Calculated properties

Q: What does DFT (r2SCAN) give for Sn$_6$Ag$_3$Ba$_2$ (space group P$\bar{6}$2m)?
A: The volume is 28.4 Å^3/atom.